Simulation summary

formula & case & theory & remark & result \\
\hline
water-induced Sn–O bond scission in aqueous Sn(OH)3-OSn(OH)3 (a molecular model of SnO2) & neat H₂O, hydrolytic route, 3 added explicit H₂O & ωB97M-V/C-PCM//B3LYP-D4 & this method missed its lab check; the metal has fewer neighbors than in many solids, so may react far more easily than its film; the metal may hold too few waters; ωB97M-V's barriers on metals are below measured ones; forms with a further bridge, which can be much lower, were left out & effective activation Gibbs energy at 25 °C (maximum rise above the lowest preceding minimum, reactants included) 48.2 kJ/mol; log10 of the Eyring rate constant per bond (s⁻¹) in pure water at 25 °C 4.4 \\
Mo-O bond cleavage of cluster MoO2(OH)-OMoO2OH (modelling MoO3) by aqueous oxalic acid & 3 extra explicit H2O, [etchant] = 1 M, incoming ligand coordinates to the metal first & LC-ωPBE-D3(BJ)/SMD//B3LYP-D4 & this method missed its lab check; rough, as its top isn't a saddle; the metal has fewer neighbors than in many solids, so may react far more easily than its film; the metal may hold too few waters; ωB97M-V's barriers on metals are below measured ones; forms with a further bridge, which can be much lower, were left out & effective activation Gibbs energy at 25 °C (maximum rise above the lowest preceding minimum, reactants included) 36.8 kJ/mol; per-bond log10 TST rate (rate in s⁻¹) for 1 M etchant at T = 25 °C 6.4 \\